First-principles data

LaPdGaN (P4/nmm) | optB88-vdW | E_form -1.03 eV/atom
Li2AgInCl6 (R3) | DFT (PBEsol) | stiffness matrix element C13 22.78 GPa | stiffness matrix element C33 49.71 GPa | stiffness matrix element C44 8.18 GPa | VRH Poisson's ratio 0.357 | longitudinal wave velocity of the polycrystalline aggregate 3.610 km s⁻¹ | aggregate shear-wave velocity VS 1.703 km s⁻¹